| formula | symmetry | system | method | remark | near-Fermi-level density of states (DOS, window half-width ≈ 0.2 eV) [states/eV per atom] |
|---|---|---|---|---|---|
| monoclinic ZrTiSe3Te | Pm, No. 6 | 2D sheet, layer count 2 | PBE+D3(BJ) | doubtful: differences from other cells or methods may come from unequal k-meshes, smearings or other settings | 0.257 |
| Au2In3Sn | R-3m | (10-11) surface, 12.0 Å film | GGA-PBEsol | - | 0.388 |